Calculated properties

When the initial uptake of PCl3 with no inhibitor on 2×1 reconstruction of Ge(100) saturated with one H per dimer atom, compared against amorphous SiO2 carrying 4.1 OH per nm² (P_prec = 10 Pa) is calculated with transition-state theory on HSE06-D3(BJ)//r2SCAN+rVV10 (no better than guessing on published processes) (remark: r2SCAN+rVV10 missed its lab check on sticking probabilities; first steps on ideal surfaces, not a film's selectivity; one patch of a glass that a learned potential made; the limits are for a further step that takes 1 s or no time; the slab has a lower form; this approach missed its lab check on selectivity; uptake on H-terminated Ge may be too low), the lower bound on log10 of the uptake rate on hydrogen-terminated germanium relative to SiO2 at 400 °C is -7.2, the lower bound on log10 of the uptake rate on hydrogen-terminated germanium relative to SiO2 at 500 °C is -7.0, the lower bound on log10 of the uptake rate on hydrogen-terminated germanium relative to SiO2 at 600 °C is -7.6, the log10 uptake rate ratio (H-terminated Ge/SiO2, 400 °C, upper bound) is 1.4, the log10 uptake rate ratio (H-terminated Ge/SiO2, 500 °C, upper bound) is 1.2 and the log10 uptake rate ratio (H-terminated Ge/SiO2, 600 °C, upper bound) is 1.1.